HgCd3Se2Te2 (Cmm2, No. 35)
functional: PBEsol
K0: 45 GPa

MgZn4SSe4 (I-4m2, No. 119), ε = +2% along [001], all other strain components zero
functional: HSE06
calculated minimum direct band gap: 2.571 eV
E(ε) − E(0): 2.428 meV/atom
longitudinal stress in uniaxial tension (+) or compression (−): 1.671 GPa